Formula, Space group, Functional, Mean atomic volume [A^3/atom]
ordered Sn0.25Si0.25Ge0.5, R3m, PET-MAD-S 1.6 (machine-learned potential), 25.0
HfZrMo2N4, Pmm2, r²SCAN, 10.9